Calculated properties

Within r2SCAN, monoclinic Pd8SbSe2(100) surface [C2/m, #12] (13.9 Å thick film) is found to have an average DOS within approximately ±0.2 eV of the Fermi level of 0.444 states/eV per atom.

Heusler HfNi2Al [Fm-3m] was studied in vdW-DF-cx, where its average DOS within approximately ±0.2 eV of the Fermi level equals 0.706 states/eV per atom and its Fermi-surface average of vF equals 3.842 10⁵ m/s.

monoclinic C5Ti3V2(010) surface [C2/m, #12] (4.2 Å thick film) was studied in v2-sregTM, where its average DOS within approximately ±0.2 eV of the Fermi level equals 0.469 states/eV per atom.

A (100) film of CoSe2 (cobalt diselenide) (thickness of about 9 Å, with substitution of the outermost Se by Te) was studied in rMS-RPBEl, where its average DOS within approximately ±0.2 eV of the Fermi level equals 0.589 states/eV per atom.

orthorhombic MgPd4Pt(100) surface [Cmmm, #65] (3.9 Å thick film) was studied in r2SCAN+SOC, where its average DOS within approximately ±0.2 eV of the Fermi level equals 1.140 states/eV per atom.

Within PBEsol, the (010) surface of Pd4Au3 [Immm] (3.9 Å film) is found to have an average DOS within approximately ±0.2 eV of the Fermi level of 1.178 states/eV per atom.

Within HLE17, BaPdAg2 [R-3m] is found to have an average DOS within approximately ±0.2 eV of the Fermi level of 0.451 states/eV per atom and a Fermi-surface average of vF of 5.707 10⁵ m/s.

RuIr3 [Pm-3m] was studied in HSE06, where its average DOS within approximately ±0.2 eV of the Fermi level equals 0.713 states/eV per atom and its Fermi-surface average of vF equals 8.197 10⁵ m/s.